{"formula": "rocksalt strontium selenide", "sg": "Fm-3m", "case": "+6.75% shear, axes [001] and [110]", "xc": "PET-OMAD-S (machine-learned potential)", "E(ε) − E(0) [meV atom⁻¹]": 8.236, "stress in shear [GPa]": 1.333}
{"formula": "cubic cadmium(II) fluoride", "case": "(001) in-plane biaxial strain of -0.8%", "xc": "AM05", "E(ε) − E(0) [meV atom⁻¹]": 1.014, "mean in-plane normal stress in the tension-positive convention [GPa]": -1.387}
{"formula": "rosiaite (lead metaantimonate)", "case": "(0001) in-plane biaxial strain of +2%", "xc": "PET-MAD-S 1.6 (machine-learned potential)", "E(ε) − E(0) [meV atom⁻¹]": 9.942, "mean in-plane normal stress in the tension-positive convention [GPa]": 5.321}
{"formula": "Janus SnSSe", "sg": "P3m1", "case": "+1% biaxial strain in the (0001) plane", "xc": "PBEsol+D3(BJ)", "E(ε) − E(0) [meV atom⁻¹]": 1.773, "mean in-plane normal stress in the tension-positive convention [GPa]": 1.263}
{"formula": "antifluorite rubidium telluride", "case": "ε_[001] = -2%, uniaxial", "xc": "PET-OMAD-S (machine-learned potential)", "E(ε) − E(0) [meV atom⁻¹]": 1.037, "tension-positive uniaxial stress [GPa]": -0.326}
{"formula": "CuAu-ordered In0.5Ga0.5P", "case": "+3% biaxial (001) strain at constant perpendicular cell length", "xc": "GFN1-xTB (tight binding)", "E(ε) − E(0) [meV atom⁻¹]": 19.87, "mean in-plane normal stress in the tension-positive convention [GPa]": 4.109}
{"formula": "tetragonal ordered Ge0.75Si0.25", "sg": "P-4m2", "case": "+4.5% axial strain along [001] at fixed cross-section", "xc": "MS2", "E(ε) − E(0) [meV atom⁻¹]": 18.36, "tension-positive uniaxial stress [GPa]": 5.895}
{"formula": "tetragonal ordered AlAs0.5Sb0.5", "sg": "P-4m2", "case": "+2% biaxial (001) strain at constant perpendicular cell length", "xc": "rSCAN", "E(ε) − E(0) [meV atom⁻¹]": 8.986, "mean in-plane normal stress in the tension-positive convention [GPa]": 2.669}
{"formula": "AlB2-type vanadium diboride", "case": "+2.25% shear, axes [0001] and [11-20]", "xc": "MACE-MPA-0 (machine-learned potential)", "E(ε) − E(0) [meV atom⁻¹]": 3.177, "stress in shear [GPa]": 5.779}
{"formula": "trigonal ordered Ga0.5Al0.5N", "sg": "P3m1", "case": "(0001) in-plane biaxial strain of +2.4%", "xc": "RPBE", "E(ε) − E(0) [meV atom⁻¹]": 15.65, "mean in-plane normal stress in the tension-positive convention [GPa]": 8.949}
{"formula": "trigonal ordered Ga0.5Al0.5As", "sg": "P3m1", "case": "+3.6% axial strain along [0001] at fixed cross-section", "xc": "PET-OMAD-S (machine-learned potential)", "E(ε) − E(0) [meV atom⁻¹]": 12.36, "tension-positive uniaxial stress [GPa]": 4.621}
{"formula": "rocksalt calcium selenide", "case": "(001) in-plane biaxial strain of -1%", "xc": "PBEsol", "E(ε) − E(0) [meV atom⁻¹]": 2.254, "mean in-plane normal stress in the tension-positive convention [GPa]": -1.408}